DFT results

Formula; Space group; Case; Theory; Calculated electronic gap between occupied and empty levels [eV]
Ge2Si; Pmn21; neutral Ge vacancy (next to 4 Si), 24-atom cell; PBE; 0.000